Simulation summary

Task: estimate the r2SCAN on r2SCAN+rVV10 geometries result for intact adsorbed AlMe2Cl on clean amorphous InGaZnO4 (adsorption density 0.86 nm⁻²) (remark: one small patch, and a learned potential made the glass; at best metastable, as a reacted form is lower).
Answer: ΔE_vac (adsorbate-covered minus adsorbate-free surface) -0.15 eV

Task: estimate the r2SCAN on r2SCAN+rVV10 geometries result for the adsorbed product of the step O-Zr(C5H5)(NMe2)2* + H2O → O-Zr(C5H5)(NMe2)(OH)* + HNMe2 (earlier: ZrCp(NMe2)3 binds at O-H and loses NMe2 as HNMe2) on α-cristobalite SiO2(101) with 4.9 single silanols per nm² (coverage 0.61 per nm²) (remark: the product may have lower forms).
Answer: ΔE_vac (adsorbate-covered minus adsorbate-free surface) -0.56 eV

Q: What does r2SCAN on r2SCAN+rVV10 geometries give for intact adsorbed SiHMe3 on amorphous HfO2 bearing 6.7 OH groups per square nanometer (adsorption density 0.84 nm⁻²) (remark: one small patch, and a learned potential made the glass)?
A: The ΔE_vac (adsorbate-covered minus adsorbate-free surface) is -0.30 eV.

Q: What does r2SCAN on r2SCAN+rVV10 geometries give for reacted SiCl4 (split into Cl3Si (on N and Si) and Cl (on Si)) on clean β-Si3N4(0001) surface (adsorption density 0.67 nm⁻²) (remark: the surface is metastable, as it has a lower form; other products may be lower)?
A: The ΔE_vac (adsorbate-covered minus adsorbate-free surface) is -0.28 eV.

Q: What does r2SCAN on r2SCAN+rVV10 geometries give for intact adsorbed N2H4 on clean α-Al2O3(0001) (adsorption density 0.73 nm⁻²)?
A: The ΔE_vac (adsorbate-covered minus adsorbate-free surface) is -0.36 eV.

Q: What does r2SCAN on r2SCAN+rVV10 geometries give for intact adsorbed SiMe2(NMe2)2 on OH-terminated m-ZrO2(-111) (4.5 bridging OH nm⁻²) (adsorption density 0.75 nm⁻²) (remark: a bond of the surface opens)?
A: The ΔE_vac (adsorbate-covered minus adsorbate-free surface) is -0.60 eV.

Task: estimate the r2SCAN on r2SCAN+rVV10 geometries result for intact adsorbed AlMe2Cl on unpassivated silicon (100) in the p(2×2) tilted-dimer structure (adsorption density 0.85 nm⁻²) (remark: partly dissociated, with a bond stretched by over 18%; at best metastable, as a reacted form is lower).
Answer: ΔE_vac (adsorbate-covered minus adsorbate-free surface) -0.12 eV